DFT results

| crystal | space group | system | theory | workfunction [eV] |
|---|---|---|---|---|
| Ti2TaPt5 | Ibam | (021) surface | DFT-r2SCAN | 4.76 |
| orthorhombic CaBi2 | Cmcm | (130) face | r2SCAN+rVV10 | 3.70 |
| CoNiSi2 | P21/m | (001) surface, no spin | DFT-r2SCAN | 4.63 |
| rhombohedral Pb3Se4 | R-3m | (01-15) face | r2SCAN+rVV10 | 4.53 |